compound, case, functional, remark, "core-level Cl 2p3/2 binding energy (from the vacuum level of the adsorbate-free surface, calibrated to one measured line) [eV]"
"hydroxylated monoclinic HfO2(-111) slab carrying 2.3 terminal OH groups, 2.3 bridging OH groups and 2.3 H2O molecules per square nanometer of surface", "Cl atom (bonded to Mo; accepting 2 H bonds from O) of intact adsorbed MoO2Cl2, θ = 0.76 nm⁻²", PBEsol ΔSCF on r2SCAN+rVV10 geometries, "its lab check passed, but had no case like this; a bond of the surface opens", 203.09